First-principles data

ordered TaW0.5Mo1.5N2 (110) (space group No. 99), 8.5 Å slab / MACE-MPA-0 (machine-learned potential) / surface energy σ 1.87 J/m^2
RuIrO4 (110) (space group No. 109), 6.7 Å slab / optPBE-vdW (remark: doubtful: it includes the strain energy of another functional's geometry) / surface energy σ 1.97 J/m^2
BaCaCdPAs (010) (space group No. 36), 8.6 Å slab / BEEF-vdW (remark: doubtful: it includes the strain energy of another functional's geometry) / surface energy σ 0.72 J/m^2
Ti2HgBr4 (010) (space group No. 12), 6.9 Å slab / MS0 (remark: doubtful: it includes the strain energy of another functional's geometry) / surface energy σ 0.17 J/m^2
CaAuAgIn (110) (space group No. 216), 4.9 Å slab / DFT (LDA) (remark: doubtful: it includes the strain energy of another functional's geometry) / surface energy σ 0.79 J/m^2
Tc2P3 (100) (space group No. 12), 15.3 Å slab / vdW-DF2 (remark: doubtful: it includes the strain energy of another functional's geometry) / surface energy σ 0.78 J/m^2
RhNiCuGa (110) (space group No. 216), 8.2 Å slab / DFT-r2SCAN / surface energy σ 1.87 J/m^2
InAl2P2As (100) (space group No. 119), 8.0 Å slab / BEEF-vdW (remark: doubtful: it includes the strain energy of another functional's geometry) / surface energy σ 0.79 J/m^2
MgIn2Ga2 (100) (space group No. 127), 10.8 Å slab / DFT-PBEsol / surface energy σ 0.65 J/m^2
Ca4In2O (110) (space group No. 141), 8.6 Å slab / BEEF-vdW (remark: doubtful: it includes the strain energy of another functional's geometry) / surface energy σ 0.77 J/m^2
Hf5RhSb2 (100) (space group No. 140), 10.9 Å slab / r2SCAN+D3(BJ) (remark: doubtful: it includes the strain energy of another functional's geometry) / surface energy σ 1.65 J/m^2
RhTeS2 (11-20) (space group No. 166), 7.1 Å slab / DFT-PBEsol / surface energy σ 0.74 J/m^2